amorphous mixed oxide of indium, gallium and zinc in the atomic proportions 2:3:1, O atom (bonded to 2 In and 1 Ga at 1.87 to 2.14 Å), quenched structure 3, no defects
functional: r2SCAN with semicore states
remark: such values missed their lab check; a learned potential made the glass
¹⁷O NMR quadrupolar coupling parameter C_Q: 3.79 MHz

a-Ga-Zn-O (cation ratio Ga:Zn = 2:1), O atom (bonded to 1 Ga and 3 Zn at 1.87 to 2.22 Å), quenched structure 7, no defects
functional: r2SCAN with semicore states
remark: such values missed their lab check; a learned potential made the glass; the sign means little, as η is near 1
¹⁷O NMR quadrupolar coupling parameter C_Q: -2.46 MHz

amorphous In-Ga-Zn oxide (In:Ga:Zn = 1:4:1), O atom (bonded to 3 Ga; 2.43 Å from the defect) at interstitial H (charge -1; as H on metal; nearest metals Ga at 1.6 Å, Ga at 1.6 Å, Ga at 2.5 Å, Ga at 3.1 Å and Ga at 3.3 Å)
functional: r2SCAN meta-GGA
remark: such values missed their lab check; a learned potential made the glass; usually not the lowest form at this charge; includes a lasting rearrangement of the glass
¹⁷O NMR quadrupolar coupling parameter C_Q: -2.84 MHz
quadrupolar asymmetry parameter η_Q: 0.87

amorphous In-Ga-Zn oxide (In:Ga:Zn = 3:2:1), O atom (bonded to 2 In and 1 Ga at 1.88 to 2.15 Å), defect-free, quenched sample 5
functional: LAK on r2SCAN geometries
remark: such values missed their lab check; a learned potential made the glass
¹⁷O NMR quadrupolar coupling parameter C_Q: 5.24 MHz

amorphous In-Ga oxide (In:Ga = 1:5), O atom (bonded to 2 In and 1 Ga; 3.78 Å from the defect) at interstitial H (charge -1; as H on metal; nearest metals Ga at 1.5 Å, Ga at 2.2 Å, Ga at 2.6 Å, Ga at 3.2 Å and Ga at 3.3 Å)
functional: HSE06 on r2SCAN geometries
remark: such values missed their lab check; a learned potential made the glass; usually not the lowest form at this charge
¹⁷O NMR quadrupolar coupling parameter C_Q: 5.99 MHz